{"formula": "a-Si3N4 surface bearing 4.3 NH2 groups and 4.3 NH groups per nm²", "case": "reaction Mo(CO)6 → MoC6O6(NH2)* (in which the surface's Si-N bond parts, with what it took from the surface in brackets) at a full inhibitor layer of acetylacetone (enol) (bound by Hacac + NH2* → C5H7O2* + NH3; 3.4 per nm²), 1.16 nm² cell, gas at 10 Pa", "xc": "transition-state theory on ωB97M-V//r²SCAN+rVV10", "remark": "not checked against measurements; from a constrained structure, not a true saddle; its edge-sharing tetrahedra may be unusually reactive; one patch of a glass that a learned potential made; the final products' energy is unknown; the slab has a lower form; with estimated vibrations", "log10 of the net rate per site in s⁻¹, ignoring competing reactions (150 °C)": -48.4, "log10 of the net rate per site in s⁻¹, ignoring competing reactions (250 °C)": -39.2, "log10 of the net rate per site in s⁻¹, ignoring competing reactions (350 °C)": -33.0}